Simulation summary

Pd₂Y (Fd3̄m) / r2SCAN / crystallographic density Dx: 8.931 g cm⁻³
Al₆Ge₂Mn (P6̄2m) / HSE06 (remark: without LO-TO splitting) / highest Γ-point phonon frequency: 332 cm⁻¹